Relaxed structures from a DFT study of an ordered alloy with Zn on 1 of 8 Al sites in AlN (P63mc); wurtzite structure, neutral Al7ZnN8 cell of symmetry P3m1, in shear on (10-10) along [-12-10]

They can include metastable forms, forms that only their symmetry keeps from distorting, and reference structures, such as a clean host or a free molecule. Many lattices were held, and may come from another functional.

The crystal with its guest (Al7ZnN8, net moment 1 μB), relaxed in r2SCAN with the lattice free:
{"group": "P3m1", "cell": {"a": 6.229, "c": 5.049}, "sites": [["Al", "1b", "1/3", "2/3", 0.498], ["Al", "3d", 0.1682, 0.3364, 0.0011], ["Al", "3d", 0.3309, 0.1655, 0.4972], ["N", "1b", "1/3", "2/3", 0.8766], ["N", "1c", "2/3", "1/3", 0.4019], ["N", "3d", 0.1674, 0.3348, 0.3758], ["N", "3d", 0.3143, 0.1572, 0.8711], ["Zn", "1c", "2/3", "1/3", 0.0041]]}
